Cl₃ScY [C2/m]; r²SCAN, of the electrons alone; birefringence magnitude: 0.886; refractive index n: 2.567
C₆N₆Pb₂Ru [P3̄]; r²SCAN, of the electrons alone, at long wavelengths; birefringence magnitude: 0.088; refractive index n: 1.987